First-principles data

Crystal  Symmetry  Theory  Remark  Energy of mixing from LaAlO3 and BiAlO3 in the Pm-3m structure [meV/atom]
LaBi3Al4O12  Im-3m  PBEsol  doubtful: the cell and its end members may not have kept one structure  -2.457